CuFeO(AsO4) in Pnma / r2SCAN meta-GGA / density 4.83 g/cm^3 / ΔE vs. competing phases 7 meV per atom / cohesive energy 4.50 eV atom⁻¹
RbKAu2Te2 in Pmma / r2SCAN+rVV10 / atomic volume 34.2 Å3/atom
LiVMoO6 in Cm / r2SCAN+U / density 3.97 g/cm^3 / ΔE vs. competing phases 11 meV per atom
K3SbO4 in P2/c / r2SCAN meta-GGA / density 3.88 g/cm^3 / ΔE vs. competing phases 37 meV per atom / cohesive energy 3.76 eV atom⁻¹